ordered AlP0.4Sb0.6 (#44); r2SCAN; formation energy -0.40 eV/atom
InGaPSb (I212121), Si substituting for P, 1 in 8; PBEsol; computed energy gap between occupied and unoccupied states 0.000 eV